DFT results

With r2SCAN+rVV10, we obtain for MgCuP [F-43m] a formation energy from the elements of -0.4 eV/atom.
Calculations on BaThO3 [R3c] with r2SCAN+rVV10 yield a formation energy from the elements of -3.7 eV/atom.
Calculations on V2W7N10 [P4/mbm] with r²SCAN yield a formation energy from the elements of -0.6 eV/atom.
Calculations on Sc2ZrRu2Ag2 [I4/mmm] with r²SCAN yield a formation energy from the elements of -0.5 eV/atom.
With r²SCAN, we obtain for Ta9Sn2C6 [P-31m] a formation energy from the elements of -0.4 eV/atom.
With r²SCAN, we obtain for Ac2CdO4 [Pbca] a formation energy from the elements of -2.9 eV/atom.
With r²SCAN, we obtain for TlHf2N3 [P-3m1] a formation energy from the elements of -1.3 eV/atom.
With HSE06+D3, we obtain for In2(NH2)S2F [C2/m] a formation energy from the elements of -0.8 eV/atom.
Calculations on Mo2InB2 [I-4m2] with r²SCAN yield a formation energy from the elements of -0.3 eV/atom.
Calculations on LiGa3As2S2 [P-4m2] with r²SCAN yield a formation energy from the elements of -0.8 eV/atom.
With r²SCAN, we obtain for KB4CN3 [Cmcm] a formation energy from the elements of -1.0 eV/atom.
With r2SCAN+rVV10, we obtain for BiZnF7 [Imma] a formation energy from the elements of -2.2 eV/atom.